First-principles data

With r²SCAN, we obtain for the 193Ir Mössbauer parameters of Pt4IrV5 (#123) an Ir quadrupole splitting of 1.08 mm/s, a principal EFG component V_zz at the Ir site of 7.00 ×10²¹ V/m² and an asymmetry parameter of the electric field gradient at Ir of 0.00.
Calculations on the 189Os Mössbauer parameters of OsCuAgCl6 (#163) with r²SCAN yield an Os Mössbauer quadrupole coupling constant e²qQ of 1.12 mm/s, a principal EFG component V_zz at the Os site of 1.57 ×10²¹ V/m² and an asymmetry parameter of the electric field gradient at Os of 0.00.
Calculations on Lu7CsS11 (#64) (on the r2SCAN+rVV10 structure) with G0W0@r2SCAN yield a calculated band-gap energy of 3.43 eV.
With HSE06, we obtain for Sn vacancy in MgGa2SnAs4 (I-42m) a charge-state transition level (0/1-) referenced to the VBM of 1.04 eV and a charge-state transition level (0/1-) under the CBM of 0.13 eV.